Calculated properties

| compound | symmetry | method | remark | ΔE<sub>f</sub> [eV atom⁻¹] |
|---|---|---|---|---|
| monoclinic In<sub>2</sub>Ga<sub>2</sub>S<sub>3</sub>Te | No. 6 | PET-OMat-S (machine-learned potential) | doubtful: it relaxed to a cell whose proportions differ from the given one's by over 8% | -0.4 |
| tetragonal AuSnBi | No. 107 | rVV10 | - | 0.0 |